Calculated properties

When orthorhombic Hf2SiGe (space group Pmmm) (fixed Ti2SiGe cell) is calculated with DFT-LDA, the frequency of the lowest Γ-point optical mode (negative values denote imaginary frequencies) is 104.2 cm-1.
We ran SevenNet-0 (machine-learned potential) on orthorhombic ScPb2TaO6 (space group Pmm2) and found that its frequency of the lowest Γ-point optical mode (negative values denote imaginary frequencies) is -63.17 cm-1.
When trigonal Sc2GaN3 (space group P-3m1) is calculated with SevenNet-l3i5 (machine-learned potential), the frequency of the lowest Γ-point optical mode (negative values denote imaginary frequencies) is 75.38 cm-1.
When hcp Sc (P = 1.5 GPa) is calculated with MACE-MPA-0 (machine-learned potential), the frequency of the lowest Γ-point optical mode (negative values denote imaginary frequencies) is 141.6 cm-1.
When orthorhombic Zn7S3Se2Te2 (space group Imm2) is calculated with Stillinger-Weber (force field), the frequency of the lowest Γ-point optical mode (negative values denote imaginary frequencies) is 47.91 cm-1.
We ran rigid-ion Morse (force field) on orthorhombic SnGeO4 (space group Cmmm) (shear strain of +2.25% between the [100] and [001] directions) and found that its frequency of the lowest Γ-point optical mode (negative values denote imaginary frequencies) is 165.9 cm-1.
When WC-type MoN (+2% strain along [1-100], no Poisson relaxation) is calculated with DFT (PBEsol), the frequency of the lowest Γ-point optical mode (negative values denote imaginary frequencies) is 479.0 cm-1.
We ran revPBE+D3(BJ) on MgSnN2 (space group R3m) and found that its frequency of the lowest Γ-point optical mode (negative values denote imaginary frequencies) is 115.5 cm-1.